DFT results

amorphous In-Zn-O with In:Zn = 5:1, In atom (bonded to 6 O at 2.09 to 2.35 Å), no defects, quench #7 / LAK on r2SCAN geometries (remark: such values missed their lab check, which had only other elements; a learned potential made the glass) / quadrupole coupling C_Q of ¹¹⁵In -164 MHz
amorphous In-Ga-Zn oxide (In:Ga:Zn = 10:1:1), In atom (bonded to 6 O at 2.11 to 2.52 Å), defect-free, quenched sample 5 / LAK on r2SCAN geometries (remark: such values missed their lab check, which had only other elements; a learned potential made the glass) / quadrupole coupling C_Q of ¹¹⁵In 193 MHz
amorphous In-Ga-Zn-O (In:Ga:Zn = 1:1:2), In atom (bonded to 6 O; 3.90 Å from the defect) at an O vacancy (charge +2; the missing O was bonded to 2 In and 2 Zn; nearest metals Zn at 2.3 Å, In at 2.3 Å, In at 2.3 Å, Zn at 2.8 Å and Zn at 3.2 Å) / LAK on r2SCAN geometries (remark: such values missed their lab check, which had only other elements; a learned potential made the glass) / quadrupole coupling C_Q of ¹¹⁵In -179 MHz
amorphous In-Ga-Zn-O (In:Ga:Zn = 4:1:1), In atom (bonded to 6 O at 2.09 to 2.40 Å), no defects, quench #6 / r2SCAN with semicore states (remark: such values missed their lab check, which had only other elements; a learned potential made the glass) / quadrupole coupling C_Q of ¹¹⁵In 204 MHz
amorphous In-Ga-Zn-O (In:Ga:Zn = 5:1:3), In atom (bonded to 5 O and 1 H; to 6 O without the defect; 2.11 Å from the defect) at an O vacancy holding one H (charge -1; as H on metal; the missing O was bonded to 2 In, 1 Ga and 1 Zn; nearest metals Ga at 1.8 Å, In at 2.1 Å, In at 2.2 Å, Zn at 2.2 Å and In at 3.5 Å) / LAK on r2SCAN geometries (remark: such values missed their lab check, which had only other elements; a learned potential made the glass; it may ionize in a larger cell; metals trap two of the electrons, and in HSE06 such forms are almost never as stable as charge +1) / quadrupole coupling C_Q of ¹¹⁵In 71 MHz
amorphous In-Zn oxide (In:Zn = 2:1), In atom (bonded to 5 O; to 6 O without the defect; 2.44 Å from the defect) at an O vacancy holding two H (charge 0; as two H on metals; the missing O was bonded to 3 In and 1 Zn; nearest metals In at 2.0 Å, In at 2.1 Å, In at 2.4 Å, Zn at 2.7 Å and In at 3.3 Å) / r2SCAN meta-GGA (remark: such values missed their lab check, which had only other elements; a learned potential made the glass) / quadrupole coupling C_Q of ¹¹⁵In 250 MHz / field-gradient asymmetry η 0.57
amorphous In-Ga-Zn-O (In:Ga:Zn = 5:1:6), In atom (bonded to 5 O at 2.03 to 2.25 Å), no defects, quench #6 / LAK on r2SCAN geometries (remark: such values missed their lab check, which had only other elements; a learned potential made the glass) / quadrupole coupling C_Q of ¹¹⁵In -205 MHz
amorphous In-Ga-Zn-O (In:Ga:Zn = 1:1:4), In atom (bonded to 6 O; 3.84 Å from the defect) at an O vacancy with one H 3.0 Å away (charge -1; as H on metal; the missing O was bonded to 1 In and 2 Zn; the metals nearest to the vacant site are In at 1.5 Å, Zn at 1.7 Å, Zn at 2.6 Å, Ga at 3.1 Å and Zn at 3.1 Å) / LAK on r2SCAN geometries (remark: such values missed their lab check, which had only other elements; a learned potential made the glass; metals trap two of the electrons, and in HSE06 such forms are almost never as stable as charge +1) / quadrupole coupling C_Q of ¹¹⁵In 100 MHz